crystal & symmetry & theory & static relative permittivity \\
\hline
RbKBaSnI6 & R3 & DFT-PBEsol & 9.6 \\